First-principles data

| Compound | Space group | Theory | Result |
|---|---|---|---|
| GaCoBaN2 | R-3m, rhombohedral | DFT-r2SCAN | largest site-resolved magnetic moment 1.03 μ_B; saturation magnetization 0.10 T; absolute value of the spin polarization at E_F 31 %; lowest energy among non-FM spin configurations, referenced to FM 33 meV per magnetic atom |
| GaCoSr2AsO3 | P4/nmm, tetragonal | DFT-r2SCAN | enthalpy of formation -2.05 eV/atom |